Computed values

crystal; space group; system; method; remark; result
VSi2; P6222; interstitial B; DFT-r2SCAN; -; "Ω_rel (supercell size: 243 sites) 7.2 Å3; distance from the point-defect atom to the closest silicon atom 1.96 Å; Bader charge on the B point-defect atom -2.64 e"
diamond cubic Si; -; substitutional Pd, ground-state configuration in each charge state; DFT-r2SCAN; the spin is unsure; "relaxation volume of the defect with charge 0 -1.7 Å3; minimum dE_f/dε over defect orientations for biaxial tensile strain in the (001) plane, charge state 0 -67 meV/%; largest (most positive or least negative) strain derivative of the formation energy among defect orientations, (001) biaxial tension, q = 0 173 meV/%; dE_f/dε for uniaxial stress ∥ [110] (ε > 0 in tension, q = 0, min. over orientations) -31 meV/%; highest slope of formation energy vs. tensile strain among defect orientations, uniaxial stress along [110], charge 0 81 meV/%"
α-Al2O3; R-3c; vacancy of Al, in its lowest form at each charge; DFT-r2SCAN; not checked against measurements; "trace of the relaxation volume tensor for q = -3, E_F at the VBM 6.2 Å3; defect relaxation volume in charge state -3 at E_F = E_CBM -17.7 Å3; biaxial strain coefficient of the formation energy ((001) plane, tensile strain positive) in charge state -3, Fermi energy at the valence-band maximum -335 meV/%; linear coefficient of E_f(ε) for uniaxial stress in the [100] direction, ε > 0 in tension, charge state -3, ε_F at the VBM -118 meV/%"
RhAl; Pm3̄m; N interstitial, another low-energy site, N with 2 Al and 4 Rh neighbors, 1.49 Å from the nearest ideal Al lattice position; DFT-r2SCAN; rough, from a coarse k-mesh; V_rel 11.3 Å3
4H-SiC; P63mc; B on Si's site next to interstitial H, in its lowest form at each charge; DFT-r2SCAN; not checked against measurements; "trace of the relaxation volume tensor for q = -1, E_F at the VBM -0.5 Å3; defect relaxation volume in charge state -1 at E_F = E_CBM -0.8 Å3; biaxial strain coefficient of the formation energy ((001) plane, tensile strain positive) in charge state -1, Fermi energy at the valence-band maximum 204 meV/%; linear coefficient of E_f(ε) for uniaxial stress in the [100] direction, ε > 0 in tension, charge state -1, ε_F at the VBM 82 meV/%"
InAs; F4̄3m; In-site As at the (111) ISF, q = 0; r2SCAN (VASP); -; relaxation volume far from the fault 0.8 Å3
fluorite-type CoSi2; Fm-3m; Ag on Co's site next to a vacancy of Co, in the lowest form on its migration path; DFT-r2SCAN; not checked against measurements; V_rel 7.0 Å3
Al₃Sc; Pm3̄m; F substituting for Al in an off-center position; DFT-r2SCAN; -; "Ω_rel (supercell size: 216 sites) 5.5 Å3; distance from the point-defect atom to the closest aluminum atom 1.82 Å; off-center displacement of the F defect atom 1.29 Å; Bader charge on the F point-defect atom -0.99 e"
wurtzite GaN; P6₃mc; Ti interstitial, ground-state configuration in each charge state; DD-r2SCAN; not checked against measurements; "trace of the relaxation volume tensor for q = +2, E_F at the VBM 14.3 Å3; defect relaxation volume in charge state +2 at E_F = E_CBM 26.3 Å3; biaxial strain coefficient of the formation energy ((001) plane, tensile strain positive) in charge state +2, Fermi energy at the valence-band maximum -403 meV/%; linear coefficient of E_f(ε) for uniaxial stress in the [100] direction, ε > 0 in tension, charge state +2, ε_F at the VBM -136 meV/%"
RuAl; Pm3̄m; interstitial H (Hᵢ) diffusion, at the highest-energy saddle point for 3D diffusion, H coordinated by 3 Ru and 2 Al; DFT-r2SCAN; rough, from a coarse k-mesh; V_rel 2.8 Å3
NiAl; Pm3̄m; Ar-on-Al substitution; DFT-r2SCAN; -; "Ω_rel (supercell size: 216 sites) 12.4 Å3; distance from the point-defect atom to the closest nickel atom 2.65 Å; Bader charge on the Ar point-defect atom -0.20 e"
bcc Fe; Im-3m; Co on Fe's site; RPBE; this method missed its lab check; "V_rel 1.4 Å3; formation energy sensitivity to equibiaxial tensile strain in the (110) plane, ∂E_form/∂ε -17 meV/%; strain derivative of the defect formation energy under uniaxial tension along [100] -5 meV/%"